Computed values

1. ordered CuIn0.5Ga0.5O2 [C2/m]: r²SCAN average nearest-neighbor distance at the 6-coordinate Ga site 2.017 Å
2. ScGe2GaSeS4 [Cm]: PBEsol average nearest-neighbor distance at the 6-coordinate Ga site 2.570 Å
3. GaNbO4 [P2/c]: r²SCAN average nearest-neighbor distance at the 6-coordinate Ga site 1.993 Å